| compound | space group | system | functional | remark | effective (Arrhenius) formation energy at 300 °C (stoichiometric crystal) [eV] | effective (Arrhenius) formation energy at 300 °C (0.2 at.% excess Al) [eV] | effective (Arrhenius) formation energy at 300 °C (0.2 at.% excess Lu) [eV] |
|---|---|---|---|---|---|---|---|
| Al2Lu | Fd-3m | Al on Lu's site | PBEsol + dilute-defect thermodynamics | not checked against measurements | 1.50 | 0.00 | 2.99 |